Computed values

With rev-vdW-DF2, we obtain for the band of the Si-O stretch of OH bonded to Si (mixed with the motion of the slab's own bonds; the higher in wavenumber of 2 such; 2 modes per cell) at the reacting site after the step O-H* + HfCl4 → O-HfCl3* + HCl on hydroxylated α-cristobalite SiO2(101) (single silanols, 4.9 OH/nm²) (1.6 nm² cell) (remark: the product may have lower forms) a ⟨d⟩ of the stretching bonds of 1.629 Å.